{"formula": "bare Ru(0001) slab", "case": "pentakis(dimethylamido)tantalum adsorbed on a full inhibitor layer of (dimethylamino)trimethylsilane (bound by SiMe3(NMe2) → SiC5H14N* + ½ H2; 1.9 per nm²), less one molecule per cell,, 1.57 nm² cell", "xc": "r²SCAN+rVV10", "remark": "not checked against measurements", "non-dissociative adsorption energy (negative if bound) [eV]": -1.46}
{"formula": "Ga adatom on a free-standing graphene monolayer with one missing C atom", "xc": "RPBE on r²SCAN+rVV10 geometries", "remark": "not checked against measurements; leaving the opening costs more", "energy barrier for passing through the monolayer from the landing site [eV]": 1.92}
{"formula": "CuAu-ordered GaAlAs₂", "case": "P_Al defect, an ordered alloy", "xc": "r²SCAN with HSE06 band edges", "maximum stable charge state, q_max [e]": 2}
{"formula": "ZrO₂:Si (Pca2₁, Si on 6.25% of cation sites)", "case": "(001) film at -2% biaxial strain, one quasi-random Zr30Si2O64 cell", "xc": "LDA", "remark": "not checked against measurements", "average clamped static dielectric constant": 30.5, "through-thickness static dielectric constant at fixed strain": 42.2, "mean high-frequency relative permittivity": 5.40, "static dielectric constant for E ∥ a (long axis), clamped cell": 19.6, "clamped static relative permittivity along b": 29.5, "low-frequency dielectric constant along [001], the polar axis, at constant strain": 42.2}
{"formula": "model 2 of the SiO₂/Si(001) interface", "case": "O atom (bonded to 2 Si at 1.61 to 1.62 Å with an angle of 136°; 2.1 Å from the defect's centre; 0.3 Å into the Si from the interface) at a regular Si-Si bond with added Cl (charge +1; 1.5 Å into the Si from the interface) in a stack", "xc": "r²SCAN ΔSCF on HSE06 geometries", "remark": "atoms' shifts narrowly missed their lab check; one small model of the interface; the named bond stays whole, and another breaks", "O 1s BE shift vs. the same atom without the defect [eV]": 0.62}
{"formula": "second intermediate in the aqueous cleavage of the Si-O bond of Si(OH)3-OSi(OH)3 (a cluster model of SiO2) by HF2⁻ with NH4⁺", "case": "3 further explicit waters, etchant at 1 mol/L, its parts already together, associative path; at this point: adduct", "xc": "ωB97M-V/SMD//B3LYP-D4", "Wiberg bond index of the Si–O bond to the leaving group": 0.39, "IAO-derived charge of the silicon center [e]": 1.93, "IAO partial charge of the leaving oxygen atom [e]": -0.87, "Wiberg bond order of the new Si–F bond": 0.53}
{"formula": "gas-phase dissociative ionization e⁻ + B(OMe)2 → B(OMe)⁺ + OCH3 + 2 e⁻", "xc": "r²SCAN-D4//ωB97X-D3(BJ)", "remark": "not checked against measurements", "thermodynamic energy threshold E_thr at 0 K [eV]": 12.45}
{"formula": "extra La atom in amorphous SiOₓ with x = 1.5", "case": "charge +3, mean over cells' lowest sites", "xc": "r²SCAN", "remark": "the glass is a bond-switching model", "total magnetic moment [μB]": 0}
{"formula": "isolated neutral Ne–Ru atom pair", "case": "lowest electronic state found, relative to the separate atoms", "xc": "scalar-relativistic Hartree-Fock", "remark": "not checked against measurements", "interaction energy at a separation of 1.1 Å [eV]": 47.37, "interaction energy at a separation of 1.2 Å [eV]": 31.45, "interaction energy at a separation of 1.3 Å [eV]": 21.15, "interaction energy at a separation of 1.4 Å [eV]": 14.24, "interaction energy at a separation of 1.5 Å [eV]": 9.688, "interaction energy at a separation of 1.6 Å [eV]": 6.601}
{"formula": "clean Si(001)-2×1 terminated by a monolayer of Bi", "case": "reaction 2 Bi (top layer) → Bi2(g) + a dimer vacancy (desorption of a group V dimer) at the two atoms of one dimer (bare Bi and bare Bi), 2.36 nm² cell", "xc": "RPBE//r²SCAN+rVV10", "remark": "not checked against measurements; for the first to leave a perfect terrace; its electronic state is in doubt", "energy of reaction to the separated products [eV]": 1.85}
{"formula": "pre-reactive complex of the abstraction MoO₂Cl₂ + CH₃ → MoO₂Cl + CH₃Cl in the gas phase", "case": "doublet", "xc": "r²SCAN-D4//ωB97X-D3(BJ)", "remark": "not checked against measurements", "relative enthalpy ΔH at 298 K (isolated reactants taken as zero) [kJ mol⁻¹]": -7.6}
{"formula": "gaseous MoCp(OMe)⁺", "case": "quartet, cation of: (cyclopentadienyl)(methoxo)molybdenum", "xc": "r²SCAN-D4//ωB97X-D3(BJ)", "remark": "the doublet is spin-contaminated, so the true gap may differ much", "relative electronic energy of the doublet state (quartet = 0) [eV]": 0.50}
{"formula": "zinc-blende SiGe", "case": "Arᵢ defect, an ordered alloy, in the lowest form on its migration path", "xc": "GGA-PBEsol", "remark": "not checked against measurements", "defect relaxation volume for q = 0 [Å3]": 25.6}
{"formula": "bare Cu(111)", "case": "etch step CHF3(g) → CHF2 (on 1 Cu) + F (on 3 Cu) (CHF3 breaking its C-F bond), 0.88 nm² cell", "xc": "RPBE//r²SCAN+rVV10", "remark": "not checked against measurements", "adsorption energy before reaction (negative if bound) [eV]": 0.15, "ΔE from the separated reactants to the product [eV]": 1.25}
{"formula": "hydroxylated α-Al2O3(0001), with 5.1 terminal OH and 5.1 bridging OH per nm²", "case": "reaction O-H* + HfCl4 → O-HfCl3* + HCl (first ligand exchange), 1.37 nm² cell", "xc": "r²SCAN+rVV10", "equilibrium length of the product's newly created Hf-O bond [angstrom]": 2.13}
{"formula": "gaseous RuMe3⁻", "case": "singlet, anion of: trimethylruthenium", "xc": "B2GP-PLYP-D3(BJ)//ωB97X-D3(BJ)", "singlet–triplet electronic energy gap (E_T − E_S) [eV]": 0.59}
{"formula": "additional aluminum atom in the amorphous Ta₅₀Si₂₀N₃₀ matrix", "case": "relaxed from the largest voids, mean over sites", "xc": "r²SCAN", "remark": "not checked against measurements; a learned potential made the glass", "heat of solution relative to bulk Al [eV]": 0.56}
{"formula": "dimerized Si(100) (2×1) with a monolayer of F, one on each dimer atom", "case": "surface F atom (bonded to B of the adsorbate; 0.5 Å above the adsorbate-free surface's top heavy atom) beside reacted BCl3 (split into BCl2F (with F from the slab, with no bond to the surface) and Cl (on Si)), coverage 0.85 per nm²", "xc": "HSE06 ΔSCF on r²SCAN+rVV10 geometries", "remark": "its lab check passed, but had no case like this; other products may be lower", "F 1s BE (vs. E_vac of the adsorbate-free surface, one-point calibration to experiment) [eV]": 692.97}
{"formula": "monoclinic HfO₂(001) slab supported on non-crystalline SiO₂", "case": "Hf atom (bonded to 5 O at 2.02 to 2.44 Å and 1 Hf at 3.73 Å; 2.1 Å from the defect's centre; 1.5 Å into the monoclinic HfO2 from the interface) at an O vacancy (charge -2; 1.8 Å into the monoclinic HfO2 from the interface) in a stack", "xc": "HSE06 ΔSCF", "remark": "atoms' shifts narrowly missed their lab check; one small model of the interface; the frozen core made Hf's shifts 21% too large in test molecules", "Hf 4f core-level shift relative to the mean binding energy inside the defect-free monoclinic HfO₂ [eV]": -1.73}
{"formula": "gas-phase reaction Mo(OMe)4 → MoH(OMe)3 + HCHO", "xc": "ωB97M-V//PBE0-D3(BJ)", "remark": "not checked against measurements; the saddle lies below the separated products; a ground state's spin is unsure; the products need a change of spin", "Δ‡H at 298 K (one step) [kJ mol⁻¹]": 91.8, "ΔG^‡ for one step at 298 K, 1 bar [kJ mol⁻¹]": 100, "ΔG^‡ for one step at 500 K, 1 bar [kJ mol⁻¹]": 102, "ΔG^‡ for one step at 700 K, 1 bar [kJ mol⁻¹]": 103}
{"formula": "H_i near the a-HfO₂/1L-WSe₂ interface", "case": "0.4 Å into the monolayer WSe2 from interface 1, bonded to 1 O at charge +1, bonded to 1 Hf at charge -1", "xc": "TASK", "remark": "one site in one model; shallow levels aren't counted; its depth differs with its charge", "stable charge q (E_F at the ML WSe₂ VBM) [e]": 1, "most stable charge state for E_F at the CBM of single-layer WSe₂ [e]": -1}
{"formula": "NiAl", "sg": "Pm-3m", "case": "P trapped at a vacancy of Ni, P next to 8 Al and 6 Ni", "xc": "r²SCAN", "remark": "rough, from a coarse k-mesh", "relaxation volume [Å3]": 4.9}
{"formula": "LaF₃ (0001)", "case": "ligand transfer F* + SiCl(CH3)3 → Cl* + SiF(CH3)3, which hands Cl to a top La atom (originally bonded to 9 F), 1.33 nm² cell", "xc": "r²SCAN+rVV10", "remark": "not checked against measurements; includes a rearrangement after desorption", "desorption energy of the gaseous reaction product [eV]": -0.25}
{"formula": "reaction RhH(PF3)4(g) + AlH3(N(CH3)3)(g) → RhAl(s) + N(CH3)3(g) + 4 PF3(g) + 2 H2(g)", "xc": "ωB97M-V with measured sublimation enthalpies and rev-vdW-DF2's formation energy of the solid", "remark": "this method missed its lab check", "ΔH_rxn(298 K) [eV]": -0.48}